DFT results

PBEsol run on tetragonal ordered CdSi0.5Ge0.5P2 [No. 82] finished: polycrystalline longitudinal sound velocity = 5.490 km/s, transverse sound velocity v_t of the polycrystalline aggregate = 2.993 km/s, Debye temperature from elastic constants = 357.2 K
r2SCAN run on rhombohedral I6KNa2Y [No. 146], neutral interstitial hydrogen atom (H_i), supercell of 30 atoms finished: maximum displacement of a host atom from its unrelaxed position = 0.331 Å
PET-OMat-S (machine-learned potential) run on Hf4VN4 [I4/m] finished: cell volume per atom = 12 A^3/atom
r2SCAN run on (10-10) hexagonal AsSe3Ti3 surface [No. 176], 8.5 Å thin film finished: surface energy per unit area = 1.0 J m-2
PBEsol+DMFT run on trigonal C3CrTa2 [No. 164], niobium at the chromium position (Nb_Cr), 1 in every 8 substituted finished: largest screened d-shell local moment in the paramagnetic phase = 1.587 μ_B, largest instantaneous d-shell moment m_inst = 2.382 μ_B
HSE06 run on monoclinic ordered GaP0.75As0.25 [No. 6], aluminum at the gallium position (Al_Ga) (site 1 of 4), 1 in every 16 substituted finished: calculated width of the largest electronic gap close to E_F = 1.169 eV, calculated HOMO-LUMO energy gap ΔE_HL = 1.169 eV [experiment: GaP0.75As0.25 (alloy, F-43m): band gap 2.12 eV (300 K, indirect, single-crystal epitaxial film, optical measurement)]
HSE06+D3(BJ) run on hexagonal Mo3Se8Ti [No. 187], neutral interstitial hydrogen atom (H_i), 36 atoms per supercell, pure elements as reference (remark: doubtful: it includes the strain energy of another functional's geometry) finished: formation energy = 0.1 eV
PBEsol run on KNaPuCl6 [Cm] (remark: doubtful: the cell and its end members may not have kept one structure) finished: ΔE_mix vs. C2/m K2PuCl6 and C2/m Na2PuCl6 = 8.487 meV per atom
PET-OMAD-S (machine-learned potential) run on cubic AlRhRuTi [No. 216] finished: bulk elastic modulus = 206 GPa
r2SCAN run on trigonal ordered Hf1.5Zr1.5C2N [No. 164], neutral hafnium vacancy (V_Hf) (next to 6 C), supercell of 36 atoms finished: avg. 1NN radial relaxation around the defect (+ outward, − inward) = 0.129 Å, maximum displacement of a host atom from its unrelaxed position = 0.130 Å
MS1 run on Ca7Sn2GeN2 [Cmmm], neutral Ca vacancy (site 3 of 4), 24-atom cell finished: average DOS within approximately ±0.4 eV of the Fermi level = 0.396 states/eV per atom
HSE06 run on (11-20) NiAs-type SeTi surface [No. 194], 5.0 Å thin film finished: calculated bandgap energy = 0.0 eV
r²SCAN+D3(BJ)-ATM+SOC run on hexagonal AuHf2N [No. 194], antimony at the gold position (Sb_Au), 1 in every 8 substituted (remark: doubtful: it includes the strain energy of another functional's geometry) finished: energy of substitution = 0.2 eV
r2SCAN run on HgZn6S5Se2 [R3m] finished: lattice parameter a = 3.897 Å, c = 67.84 Å
DD-RSH-CAM run on thortveitite-type O7Si2Y2, hafnium at the yttrium position (Hf_Y), 1 in every 6 substituted (remark: doubtful: differences from other cells or methods may come from unequal k-meshes, smearings or other settings) finished: highest spin moment of any atom = 0.372 μ_B
PBEsol run on orthorhombic Al6Ni5Pt [No. 47], neutral nickel vacancy (V_Ni) (site 3 of 3), supercell of 24 atoms finished: average DOS within approximately ±0.4 eV of the Fermi level = 0.401 states/eV per atom